First-principles data

Formula	Symmetry	Case	Method	Result	experimental value
orthorhombic Na3PO2S2	#62	-	r²SCAN	ρ 2.23 g/cm³; E_compound − E_competing phases 64 meV atom⁻¹; cohesive energy of the solid 3.95 eV atom⁻¹	-
cubic intermetallic IrInSn	#216	-	r²SCAN	ρ 11.07 g/cm³; E_compound − E_competing phases -2 meV atom⁻¹; cohesive energy of the solid 4.55 eV atom⁻¹; DOS at the Fermi level 0.50 per eV per atom	-
NaCl-type KI	-	-	r²SCAN+rVV10	ρ 3.21 g/cm³; E_compound − E_competing phases -277 meV atom⁻¹; cohesive energy of the solid 2.88 eV atom⁻¹	density = 3.114 g/cm³ (NaCl type), cohesive energy = 125.1 kcal/mol
B2O3-II	-	-	GGA-PBEsol	ρ 3.09 g/cm³	density = 3.11 g/cm³ (B2O3-II)
hexagonal RbOs2O8Br	#194	-	r²SCAN+rVV10	ρ 4.22 g/cm³; cohesive energy of the solid 4.64 eV atom⁻¹	-
monoclinic Cd5Zr2Se4Cl10	#3	-	r²SCAN+rVV10	ρ 4.04 g/cm³; E_compound − E_competing phases 23 meV atom⁻¹; cohesive energy of the solid 3.51 eV atom⁻¹	-
double perovskite Sr2MgMoO6	#87	-	r²SCAN	ρ 5.29 g/cm³; E_compound − E_competing phases -45 meV atom⁻¹; cohesive energy of the solid 5.70 eV atom⁻¹	-
orthorhombic CsNbN2 (cesium niobium nitride)	#46	spin-unpolarized	r²SCAN	ρ 4.99 g/cm³; cohesive energy of the solid 5.18 eV atom⁻¹	-
Zr4Tc3Pt	Im-3m	-	r²SCAN	ρ 9.97 g/cm³; E_compound − E_competing phases 16 meV atom⁻¹; cohesive energy of the solid 6.54 eV atom⁻¹; DOS at the Fermi level 0.45 per eV per atom	-
rhombohedral Cs3AuO (cesium gold oxide)	#148	-	r²SCAN+rVV10	ρ 5.51 g/cm³; cohesive energy of the solid 2.62 eV atom⁻¹	-
KBiTe	P4/nmm	-	r²SCAN+rVV10	ρ 5.62 g/cm³; E_compound − E_competing phases 260 meV atom⁻¹; cohesive energy of the solid 2.47 eV atom⁻¹; DOS at the Fermi level 0.32 per eV per atom	-
monoclinic NbTe2 (niobium telluride)	#12	-	vdW-DF3-opt2	ρ 7.36 g/cm³; DOS at the Fermi level 0.519 per eV per atom	NbTe2 (hexagonal): density = 7.6 g/cm³ (298 K)
Dy2CuP2	P63/mmc	-	r²SCAN	ρ 7.77 g/cm³; E_compound − E_competing phases 39 meV atom⁻¹; DOS at the Fermi level 0.29 per eV per atom	-
tetragonal CaHI	#129	-	r²SCAN+rVV10	ρ 3.97 g/cm³; E_compound − E_competing phases -33 meV atom⁻¹; cohesive energy of the solid 3.31 eV atom⁻¹	density = 3.76 g/cm³ (PbFCl type)
K2Pb2O3	R-3m	-	r²SCAN	ρ 5.66 g/cm³; E_compound − E_competing phases 52 meV atom⁻¹; cohesive energy of the solid 3.63 eV atom⁻¹	K2Pb2O3 (cubic, I213): density = 5.98 g/cm³
ZrGeTe3Se	P21/m	-	r²SCAN+rVV10	ρ 5.74 g/cm³; E_compound − E_competing phases 32 meV atom⁻¹; cohesive energy of the solid 4.05 eV atom⁻¹	-
trigonal Ba2Ga3SnH3 (barium gallium tin hydride)	#156	-	GGA-PBE	ρ 5.37 g/cm³; E_compound − E_competing phases 1 meV atom⁻¹; cohesive energy of the solid 2.88 eV atom⁻¹; DOS at the Fermi level 0.01 per eV per atom	-
tetragonal ordered CsCdI0.5Br2.5	#97	-	r²SCAN+rVV10	ρ 4.92 g/cm³; E_compound − E_competing phases 28 meV atom⁻¹; cohesive energy of the solid 2.72 eV atom⁻¹	-
orthorhombic CaZnSi2 (calcium zinc silicide)	#63	-	r²SCAN+rVV10	ρ 3.60 g/cm³; E_compound − E_competing phases 41 meV atom⁻¹; cohesive energy of the solid 3.75 eV atom⁻¹; DOS at the Fermi level 0.23 per eV per atom	-
cubic intermetallic MgZr2Re	#225	-	GGA-PBE	ρ 8.41 g/cm³; E_compound − E_competing phases 43 meV atom⁻¹; cohesive energy of the solid 5.53 eV atom⁻¹; DOS at the Fermi level 0.66 per eV per atom	-
rhombohedral CaSiH	#166	-	r²SCAN+rVV10	ρ 2.17 g/cm³; E_compound − E_competing phases 30 meV atom⁻¹; cohesive energy of the solid 3.67 eV atom⁻¹; DOS at the Fermi level 0.14 per eV per atom	-
Li2InGe	Fm-3m	-	r²SCAN	ρ 4.88 g/cm³; E_compound − E_competing phases 93 meV atom⁻¹; cohesive energy of the solid 2.62 eV atom⁻¹; DOS at the Fermi level 0.19 per eV per atom	-
orthorhombic SrCdSiS4	#40	-	r²SCAN+rVV10	ρ 3.57 g/cm³; E_compound − E_competing phases -17 meV atom⁻¹; cohesive energy of the solid 4.25 eV atom⁻¹	SrCdSiS4 (orthorhombic): density = 3.559 g/cm³ (single crystal, calculated from X-ray cell)
tetragonal KTlPb2Te4 (potassium thallium lead telluride)	#121	-	r²SCAN	ρ 7.08 g/cm³; E_compound − E_competing phases 101 meV atom⁻¹; cohesive energy of the solid 2.70 eV atom⁻¹	-
monoclinic RhPtAlSi (rhodium platinum aluminum silicide)	#4	-	r²SCAN	ρ 10.72 g/cm³; E_compound − E_competing phases 68 meV atom⁻¹; cohesive energy of the solid 5.76 eV atom⁻¹; DOS at the Fermi level 0.12 per eV per atom	-
orthorhombic SiBr2	#62	-	r²SCAN+D4	ρ 3.16 g/cm³; E_compound − E_competing phases 44 meV atom⁻¹	-
trigonal Tl2Bi2SnO6 (thallium bismuth tin oxide)	#147	-	r²SCAN+rVV10	ρ 8.29 g/cm³; E_compound − E_competing phases 73 meV atom⁻¹; cohesive energy of the solid 4.04 eV atom⁻¹	-
orthorhombic MgSe2O5	#60	-	r²SCAN+rVV10	ρ 4.14 g/cm³; E_compound − E_competing phases -36 meV atom⁻¹; cohesive energy of the solid 4.15 eV atom⁻¹	-
cubic intermetallic MoTc	#221	-	r²SCAN	ρ 10.73 g/cm³; cohesive energy of the solid 5.87 eV atom⁻¹; DOS at the Fermi level 1.087 per eV per atom	-
Sr3Ir(CN)3	P63/m	-	r²SCAN	ρ 4.78 g/cm³; E_compound − E_competing phases -79 meV atom⁻¹; cohesive energy of the solid 5.75 eV atom⁻¹	-
orthorhombic Sb(NH2)Se	#71	-	r²SCAN+rVV10	ρ 4.38 g/cm³; E_compound − E_competing phases 99 meV atom⁻¹; cohesive energy of the solid 3.18 eV atom⁻¹	-
tetragonal CaIn2Te (calcium indium telluride)	#123	-	GGA-PBEsol	ρ 5.64 g/cm³; DOS at the Fermi level 0.22 per eV per atom	-